Crystal & Symmetry & System & Theory & Remark & Result \\
\hline
Co₂FeTe₄ & C2/m & - & PBE & - & shortest distance from Te to its first shell of neighbours 2.537 Å; longest distance from Te to its first shell of neighbours 2.649 Å \\
Ge₃Si₂Sn & Imm2 & uniaxial strain ε = +0.5% along [001] & PBEsol & - & calculated band gap 0.2 eV \\
Ce2TeS & P4/mmm & -0.5% biaxial strain in the (100) plane & PBEsol & - & volume 26 Å³/atom \\
AlO₄Ta & C2/m & uniaxial strain ε = -1.5% along [010] & HSE06@PBE & - & calculated band gap 6.1 eV \\
Ge₂SbV & P3m1 & - & r²SCAN+D3(BJ) & - & lattice constant a 3.913 Å; lattice constant c 20.41 Å; density 5.854 g/cm³; mean distance to the nearest neighbour 2.561 Å \\
RuNiSi2 & P21 & +0.8% biaxial strain in the (100) plane & LDA & - & longest distance from Si to its first shell of neighbours 2.926 Å; strain normal to the (100) plane -0.734 % \\
ordered Ga₀.₁₂₅Al₀.₈₇₅N & P4/mmm & - & vdW-DF-C09 & doubtful: it includes the strain energy of another functional's geometry & energy of formation -1.5 eV/atom \\
Ni2SnSi & Pmm2 & on the lattice of Ni2GeSi & RPBE & - & density of states within about 0.2 eV of the Fermi level 0.289 states/eV per atom; mean Fermi velocity 6.300 10⁵ m/s \\